Ca5(BO3)3F [Cm] / vdW-DF-cx / formation enthalpy: -3.11 eV per atom
rhombohedral CsGeCl3 [R3m] / PBEsol / formation enthalpy: -1.40 eV per atom
tetragonal PbTiO₃ / r2SCAN / formation enthalpy: -2.55 eV per atom; vs experimental value: formation enthalpy -286.5 kcal/mol, or -2.485 eV/atom (distorted CaTiO3 type, 298 K)
monoclinic NiPS₃ [C2/m, monoclinic] / PBEsol / formation enthalpy: -0.28 eV per atom
cubic Cs₂AgSbCl₆ / r2SCAN / formation enthalpy: -1.52 eV per atom
rock-salt YbSe [Fm3̄m, cubic] / r2SCAN0 / formation enthalpy: -2.41 eV per atom; vs experimental value: formation enthalpy -443.9 kJ/mol (298 K, mean of second and third law, EuSe thermal functions used, Knudsen weight loss)
Ba6BiB3S12 [P21/c] / PBEsol / formation enthalpy: -1.46 eV per atom
rock-salt ScN [Fm-3m] / BEEF-vdW / formation enthalpy: -1.89 eV per atom; vs experimental value: formation enthalpy -75 kcal/mol (298 K)